First-principles data

We ran r2SCAN meta-GGA on Mo3Ru (Pm-3n) and found that its volume per atom is 15 Å³ per atom.
When H2HfTe (R3m) is calculated with DFT (PBEsol), the formation enthalpy is -0.6 eV/atom.
We ran MACE-MPA-0 (machine-learned potential) on CuIrPt (P4/nmm) and found that its formation enthalpy is 0.0 eV/atom.
We ran SevenNet-l3i5 (machine-learned potential) on KHg2BSe2S2 (Pmn21) and found that its compression modulus is 37 GPa.
When Hf2SSe2Te (P3m1) is calculated with rev-vdW-DF2, the formation enthalpy is -1.4 eV/atom.
When Ni2Ti (Cmcm) (-1% [010] uniaxial strain) is calculated with r2SCAN meta-GGA (remark: doubtful: the average over energy may be far from the value at the Fermi level itself, and can even change the other way), the mean density of states in a window of roughly ±0.2 eV centred on EF is 0.863 states/eV per atom.
When O12PbSn7 (P1) is calculated with r2SCAN+rVV10, the average electron effective mass is 0.95 m₀.
When GeO4Zr (I4_1/amd) is calculated with rigid-ion Morse (force field), the G_Hill is 73.31 GPa, the Young's modulus (Voigt–Reuss–Hill average) is 199.1 GPa, the elastic constant C11 is 426.7 GPa, the elastic constant C12 is 164.9 GPa, the elastic constant C13 is 132.4 GPa and the elastic constant C33 is 394.0 GPa.
When HgNa4P2 (R-3m) is calculated with HSE06 hybrid DFT, the theoretical electronic band gap is 1.6 eV.
When Tl6AsPO8 (P3) is calculated with HSE06 hybrid DFT, the theoretical electronic band gap is 3.4 eV.
We ran DFT (PBEsol) on AsIZn2 (I-42d) and found that its hole eff. mass (directional harmonic avg.) is 0.231 m₀, its G_Hill is 18.34 GPa, its Young's modulus (Voigt–Reuss–Hill average) is 47.94 GPa, its elastic constant C11 is 55.12 GPa, its elastic constant C12 is 32.66 GPa and its elastic constant C13 is 33.50 GPa.
We ran DSH on Ba3CdO4 (Cmmm) (remark: doubtful: the step to a band edge, which was taken from another method's bands, may not hold here) and found that its theoretical electronic band gap is 3.9 eV.
We ran r2SCAN meta-GGA on AgGaSc2 (Fm-3m) and found that its theoretical electronic band gap is 0.0 eV.
When Ba2F6Pb (Immm) (-0.8% (010) biaxial strain) is calculated with MS-B86bl, the E_strain is 1.020 meV atom⁻¹ and the average in-plane stress (σxx + σyy)/2 (tensile > 0) is -0.763 GPa.
When Au2GePdSr (Imm2) is calculated with BEEF-vdW, the theoretical electronic band gap is 0.0 eV.
When B2Mn (AlB2 type, P6/mmm) is measured, the saturation moment per atom is 0.0833 μB (bulk magnetic measurements). We ran HSE06 hybrid DFT on B2Mn (P6_3/mmc) and found that its net magnetization is 1.0 Bohr magnetons per atom.
We ran PET-OMAD-S (machine-learned potential) on Br6CdRbY (P312) (remark: without LO-TO splitting) and found that its highest-frequency Γ mode without LO–TO splitting is 201 cm-1.
When CdSb2Sr2 (Cmc2_1) is calculated with HSE06 hybrid DFT, the crystallographic density Dx is 5.176 g/cm³, the ⟨dNN⟩ is 3.068 Å, the unit-cell parameter a is 4.769 Å, the unit-cell edge length b is 17.94 Å, the length of lattice vector c is 7.967 Å and the mean bond length at the Sr site for 5-fold coordination is 3.368 Å.
We ran DFT-LDA on ordered Ta0.5Nb0.5C (P-6m2) and found that its volume per atom is 13 Å³ per atom.
We ran AM05 on GeMgS2 (R-3m) and found that its softest optical mode frequency at q = 0 (negative if unstable) is 77.19 cm-1.
We ran r2SCAN meta-GGA on GeO4Sr2 (P2_1/m) (under 4 GPa) and found that its first-shell O bond distance (max.) is 1.762 Å and its relative change in volume ΔV/V0 is -5.941 %.
When InO4Ta (C2/m) (+1.5% [010] uniaxial strain) is calculated with DFT (PBEsol), the theoretical electronic band gap is 3.4 eV.
When CuPdZn (I4mm) is calculated with DFT (PBEsol), the formation enthalpy is -0.3 eV/atom.
We ran PET-OMat-S (machine-learned potential) on YCu4Si2 (I4/mmm) and found that its G_Hill is 38.29 GPa, its Young's modulus (Voigt–Reuss–Hill average) is 103.3 GPa, its elastic constant C11 is 175.2 GPa, its elastic constant C12 is 104.1 GPa, its elastic constant C13 is 62.01 GPa and its elastic constant C33 is 220.9 GPa.
We ran HSEsol on NbPdWZr (Immm) (ε = +2% along [010], all other strain components zero) and found that its theoretical electronic band gap is 0.0 eV.
When YHfSb (I4/mmm) is calculated with WC, the theoretical electronic band gap is 0.0 eV.
We ran r2SCAN meta-GGA on Hf3C2 (R3m) and found that its volume per atom is 15 Å³ per atom.
We ran r2SCAN meta-GGA on AgAlO2 (Pna2_1) (+1.2% [001]/[010] shear strain) and found that its softest optical mode frequency at q = 0 (negative if unstable) is 48.96 cm-1, its mean clamped-ion dielectric constant is 3.855 and its orientationally averaged refractive index in the long-wavelength limit is 1.963.
We ran TPSS on AlCsTe2 (I4/mcm) and found that its volume per atom is 38 Å³ per atom.
We ran DFT (PBEsol) on Ag2Cu3Mo3 (Amm2) (constrained to the Mo3Rh2Cu3 lattice) and found that its ⟨dNN⟩ is 2.575 Å and its average distance from the Ag site to its 12 nearest neighbors is 2.696 Å.
We ran MACE-MPA-0 (machine-learned potential) on AgAlGeS2Se2 (C2) and found that its compression modulus is 33 GPa.
We ran HSE06 hybrid DFT on Ni3Ag (Pm-3m) (remark: doubtful: the run may have ended in a false, metastable or unconverged electronic or spin state) and found that its elastic constant C11 is 99.51 GPa and its elastic constant C12 is 231.0 GPa.